Simulation summary

Within DFT-PBEsol, Y2Cd3In3 (Pmmm) (face: (0 0 1)) is found to have a γ_(001) for the most stable termination of 0.83 J/m^2 and a WF of the (001) termination with the lowest surface energy of 3.76 eV.

Within DFT (r2SCAN), hexagonal Pt<sub>2</sub>InSb (P-6m2, hexagonal) (face: (0 0 1)) is found to have a γ_(001) for the most stable termination of 0.68 J/m^2 and a WF of the (001) termination with the lowest surface energy of 4.84 eV.

cubic RhSbTe (P2<sub>1</sub>3, cubic) was studied in r2SCAN+rVV10, where its γ_(001) for the most stable termination equals 0.888 J/m^2.

Within r2SCAN+rVV10, stannite CZGeS (I-42m, tetragonal) is found to have a γ_(001) for the most stable termination of 0.653 J/m^2.

CdPo (F-43m) was studied in DFT (r2SCAN), where its γ_(001) for the most stable termination equals 0.254 J/m^2.

LaSb2 (Cmce) (face: (0 0 1)) was studied in r2SCAN+rVV10, where its γ_(001) for the most stable termination equals 0.64 J/m^2.

Within DFT (r2SCAN), monoclinic BaPt<sub>2</sub>Pb<sub>2</sub> (P2<sub>1</sub>/m, monoclinic) (face: (0 0 1)) is found to have a γ_(001) for the most stable termination of 0.52 J/m^2.

tetragonal AgZn<sub>2</sub>GaSe<sub>4</sub> (I-42m, tetragonal) was studied in r2SCAN+rVV10, where its γ_(001) for the most stable termination equals 0.57 J/m^2.

NiSi3P4 (I-42m) was studied in DFT (r2SCAN), where its γ_(001) for the most stable termination equals 0.563 J/m^2.

hexagonal InTi<sub>3</sub>N<sub>2</sub> (P6<sub>3</sub>/mmc, hexagonal) (face: (0 0 1)) was studied in DFT (r2SCAN), where its γ_(001) for the most stable termination equals 1.03 J/m^2 and its WF of the (001) termination with the lowest surface energy equals 3.98 eV.

Within r2SCAN+rVV10, U2PdC2 (I4/mmm) (face: (0 0 1)) is found to have a γ_(001) for the most stable termination of 1.65 J/m^2 and a WF of the (001) termination with the lowest surface energy of 2.45 eV.

monoclinic Pd<sub>5</sub>Te (C2/m, monoclinic) (face: (0 0 1)) was studied in DFT (r2SCAN), where its γ_(001) for the most stable termination equals 0.59 J/m^2 and its WF of the (001) termination with the lowest surface energy equals 4.57 eV.

413 MAX phase AlTi<sub>4</sub>N<sub>3</sub> (face: (0 0 1)) was studied in DFT (r2SCAN), where its γ_(001) for the most stable termination equals 1.98 J/m^2 and its WF of the (001) termination with the lowest surface energy equals 4.04 eV.

Within DFT-PBEsol, orthorhombic Sc<sub>3</sub>OsC<sub>4</sub> (Immm, orthorhombic) (face: (0 0 1)) is found to have a γ_(001) for the most stable termination of 1.95 J/m^2 and a WF of the (001) termination with the lowest surface energy of 2.23 eV.

Within r2SCAN+rVV10, Mn3N (P6322) (face: (0 0 1)) is found to have a γ_(001) for the most stable termination of 1.85 J/m^2 and a WF of the (001) termination with the lowest surface energy of 4.55 eV.

Within DFT (r2SCAN), hexagonal SrLaIn (P6<sub>3</sub>/mmc, hexagonal) (face: (0 0 1)) is found to have a γ_(001) for the most stable termination of 0.60 J/m^2 and a WF of the (001) termination with the lowest surface energy of 2.36 eV.

hexagonal Sc<sub>4</sub>InN<sub>3</sub> (P6<sub>3</sub>/mmc, hexagonal) (face: (0 0 1)) was studied in DFT (r2SCAN), where its γ_(001) for the most stable termination equals 1.04 J/m^2 and its WF of the (001) termination with the lowest surface energy equals 4.36 eV.

Within DFT (r2SCAN), Ca3Al2O6 (I4/mmm) is found to have a γ_(001) for the most stable termination of 1.009 J/m^2.

Within DFT (r2SCAN), hexagonal Hf<sub>2</sub>InN (P6<sub>3</sub>/mmc, hexagonal) (face: (0 0 1)) is found to have a γ_(001) for the most stable termination of 1.23 J/m^2 and a WF of the (001) termination with the lowest surface energy of 4.06 eV.

α-tricalcium dinitride was studied in r2SCAN+rVV10, where its γ_(001) for the most stable termination equals 1.253 J/m^2 and its WF of the (001) termination with the lowest surface energy equals 3.10 eV.

chalcopyrite cadmium germanium diarsenide (I-42d, tetragonal) was studied in r2SCAN+rVV10, where its γ_(001) for the most stable termination equals 0.777 J/m^2.

Within DFT (r2SCAN), zinc-blende GeSi is found to have a γ_(001) for the most stable termination of 1.156 J/m^2 and a WF of the (001) termination with the lowest surface energy of 4.84 eV.

hexagonal Zr<sub>2</sub>InN (P6<sub>3</sub>/mmc, hexagonal) (face: (0 0 1)) was studied in r2SCAN+rVV10, where its γ_(001) for the most stable termination equals 1.53 J/m^2 and its WF of the (001) termination with the lowest surface energy equals 4.07 eV.

orthorhombic VCo<sub>2</sub>B<sub>4</sub> (Immm, orthorhombic) (face: (0 0 1)) was studied in DFT (r2SCAN), where its γ_(001) for the most stable termination equals 2.79 J/m^2 and its WF of the (001) termination with the lowest surface energy equals 5.12 eV.